Computed values

[r²SCAN+rVV10] biaxially strained H-passivated Si(001)-2×1 (ε = +1.5%), neutral Sb atom on Si's site, A_cell = 2.44 nm²: mean length of the Sb atom's bonds to the host (in the top atomic layer) = 2.60 Å, mean length of the Sb atom's bonds to the host (in the second atomic layer) = 2.60 Å, mean length of the Sb atom's bonds to the host (in the top atomic layer, without that site's H) = 2.64 Å